Calculated properties

| formula | space group | case | functional | remark | result |
|---|---|---|---|---|---|
| amorphous Ga-Zn oxide (Ga:Zn = 1:2) | - | Zn atom (bonded to 4 O; 2.51 Å from the defect) at interstitial H (charge +1; as a hydroxyl; nearest metals Ga at 2.4 Å, Zn at 2.5 Å, Zn at 2.6 Å, Zn at 2.8 Å and Ga at 2.9 Å) | HSE06 on r2SCAN geometries | such values missed their lab check; a learned potential made the glass; includes a lasting rearrangement of the glass | electric quadrupole interaction constant C_Q(⁶⁷Zn) -26.2 MHz |
| zinc-blende GaP | F4̄3m, No. 216 | substitutional Cu impurity at the Ga site, charge -1, spin 1/2, about C1 symmetry, nucleus: Ga with 4 P at 2.36 to 2.38 Å, 3.75 Å from the atom with the most spin, mean of 2 alike | r2SCAN on HSE06 geometries | the isotropic part lacks core polarization; in a test radical the isotropic part was over 25% off the all-electron value | Fermi contact term for ⁶⁹Ga 24.2 MHz; b(⁶⁹Ga) (axial hf term, A∥ = a + 2b) 6.13 MHz |
| chd adsorbed on Ru(0001) precovered with 1.3 hfac per nm² | - | 1.59 nm² cell, chd: 1,3-cyclohexadiene, hfac: hexafluoroacetylacetonate | r2SCAN+rVV10//rev-vdW-DF2 | the same calculation in rev-vdW-DF2 missed its lab check on clean surfaces | adsorption energy E_ads (negative = bound) -3.12 eV |
| B3-type Al₀.₇₅Sc₀.₂₅N with cation-site occupancies of 2.08% Mg and 2.08% Hf | - | cell and ions relaxed to zero stress, single Al₃₄Sc₁₂HfMgN₄₈ SQS cell | r2SCAN+rVV10 | not checked against measurements | energy relative to the wurtzite-type (B4) structure 110.5 meV per formula unit |
| Ge interstitial near the interface between HfO₂/SiO₂ and Si₀.₇₅Ge₀.₂₅(001) strained to Si | - | 0.3 Å into the Si0.75Ge0.25 from interface 4, the lower (001) face of Si0.75Ge0.25 against SiO2, bonded to 3 Ge + 2 Si at charge +2, bonded to 1 Ge + 1 H + 1 Si at charge -1 | HISS | one site in one model; a metastable level in HSE06; the same calculation in HSE06 missed its lab check | energy of the +2/+1 transition level relative to the valence-band edge of Si₀.₇₅Ge₀.₂₅ 0.00 eV |
| cubic NbC | Fm3̄m, No. 225 | diffusion of interstitial F, at the highest saddle point of the 3D migration path, F with 1 C and 3 Nb neighbors and host C off-site, while at the energy minimum F displaces one C and sits on its site | r2SCAN | - | closest F-C contact 1.76 angstrom; closest F-Nb contact 2.14 angstrom; distance from F to the nearest ideal C lattice site (vacant) 0.92 angstrom |
| Al(C₂H₅)₂* + CuI* → Al(C₂H₅)₂I* + Cu* on Al/Cu-terminated η2-CuAl(001) (b < c < a setting) | - | - | harmonic transition-state theory on rev-vdW-DF2 | this method missed its lab check on barriers | log₁₀(k_1/s⁻¹), forward step, per site with θ = 1 for each adsorbed reactant, T = 200 °C 4.6; log₁₀(k_1/s⁻¹), forward step, per site with θ = 1 for each adsorbed reactant, T = 300 °C 6.0; log₁₀(k_1/s⁻¹), forward step, per site with θ = 1 for each adsorbed reactant, T = 400 °C 7.0; log10 of the reverse rate constant in s⁻¹ at 300 °C, per site at unit coverages 8.3 |
| the aqueous cleavage of the Si-N bond of Si(NHSiH3)(NH2)2-NH2 (a cluster model of silicon nitride) by F⁻ with NH4⁺ | - | 3 further explicit waters, etchant at 1 mol/L, its parts already together, associative path | ωB97M-V/SMD//B3LYP-D4 | this method missed its lab check; the change with temperature is unreliable; ωB97M-V's Si-N barriers are far below those from measured etch rates | Gibbs free energy barrier at 80 °C (largest rise from the reactants or any preceding minimum) 45.6 kJ mol⁻¹; log10 of the reaction rate per bond in 1/s from the Eyring equation at 80 °C with the preassociated etchant complex at 1 M 6.1 |
| Ga dangling bond with two As and one O back-bond near the Al₂O₃/Ga-terminated GaAs(001) interface | - | 0.8 Å into the GaAs from interface 1, the upper cation-terminated (001) face of GaAs against Al2O3, total charge 0, reaction: among the atoms of Ga-H + H′2, a step that breaks Al-H and H-H and forms Ga-H and H-H | r2SCAN | one path at one site in one model; the start was held apart, and is no minimum; not checked against measurements | energy difference between final and initial states, E_f − E_i -1.02 eV |
| bare Ir(111) surface | - | band of the umbrella of CH3 bonded to Si (3 modes per cell) at the reacting site after the step SiHMe3 → SiMe3* + H*, 1.0 nm² surface cell | rev-vdW-DF2 | not checked against measurements; the product may have lower forms | I_IR per cell (E ⊥ surface) 2.8 km/mol |
| trigonal SiO₂ | P3₁21, No. 152 | mode I cleavage on (112̄0), α-quartz polymorph, O/O terminations, corrugated fracture surfaces overlapping by 1.05 Å along the plane normal | r2SCAN+rVV10 on r2SCAN geometries | not checked against measurements; may depend on the slab's thickness | sum of the unrelaxed surface energies of the two cleavage faces (γ_1 + γ_2) 7.84 J m-2 |
| [La(C₂H₃O₂)(H₂O)₈]2+ = [La(C₂H₃O₂)(OH)(H₂O)₇]+ + H+ (aqueous) | - | ligand, in any protonation state: acetate | ωB97M-V/SMD//B3LYP-D4 with 12 explicit outer waters | this method missed its lab check; the method's mean absolute error on like measurements is 1.6 log units | −log₁₀ K_a (T = 25 °C) 8.8; standard reaction Gibbs energy at 25 °C 50.5 kJ mol⁻¹ |
| interstitial H near the interface of nitrided SiO2 on Si0.75Ge0.25(110) strained to Si | - | on the a-SiO₂ side, 0.5 Å from interface 1, bonds: 1 N at charge +1, 1 Si at charge -1 | HSE06 | one site in one model; a metastable level; the H stays a proton, with its electrons on the stack's own atoms; this method missed its lab check | energy of the 0/-1 transition level relative to the valence-band edge of Si₀.₇₅Ge₀.₂₅ 0.66 eV; E_CBM(Si₀.₇₅Ge₀.₂₅) − ε(0/-1) 0.23 eV; (0/-1) charge transition level above the VBM of amorphous SiO₂ 4.44 eV; trap level (0/-1) below E_C of a-SiO₂ 3.03 eV |
| a single Al adatom at a B step (with a triangular microfacet), with Co in every second site of its edge, of Al(111) | - | - | transition-state theory on PBEsol | the same calculation in r2SCAN+rVV10 missed its lab check on barriers; the adatom is metastable, as it's lower once it enters or rearranges the surface; the clean slab's structure differs between functionals; the added element's arrangement is assumed; only a scale, as the barrier is under 3 kT | per-path rate constant for interlayer hopping down the step at 25 °C 1.2e+12 s⁻¹; per-path rate constant for interlayer hopping down the step at 100 °C 1.5e+12 s⁻¹; per-path rate constant for interlayer hopping down the step at 250 °C 1.9e+12 s⁻¹; per-path rate constant for interlayer hopping down the step at 400 °C 2.2e+12 s⁻¹ |
| zinc-blende SiC | - | Mn at an interstitial site, +1 charge state, 1 × 10²⁰ defects per cm³, excluding phonon scattering by free carriers | PBEsol (partly with r2SCAN force constants) + T-matrix and Boltzmann transport | the same calculation in r2SCAN missed its lab check on dopants that give free carriers; the defect's scattering is probably a little low; may not be converged in the phonon mesh | phononic thermal conductivity k_ph at 200 K 358 W/m·K; phononic thermal conductivity k_ph at 400 K 186 W/m·K; phononic thermal conductivity k_ph at 600 K 130 W/m·K |
| the gas-phase ligand exchange TaCl5 + Ga(CH3)3 → Ta(CH3)Cl4 + Ga(CH3)2Cl | - | - | transition-state theory with Eckart tunneling on PW6B95-D3(BJ)//ωB97X-D3(BJ) | not checked against measurements; overstated, as the saddle lies below the reactants | decadic logarithm of the reaction rate constant in cm³ per molecule per second at 100 °C in the high-pressure limit -12.2; decadic logarithm of the reaction rate constant in cm³ per molecule per second at 200 °C in the high-pressure limit -12.7; decadic logarithm of the reaction rate constant in cm³ per molecule per second at 300 °C in the high-pressure limit -13.0; decadic logarithm of the reaction rate constant in cm³ per molecule per second at 400 °C in the high-pressure limit -13.2 |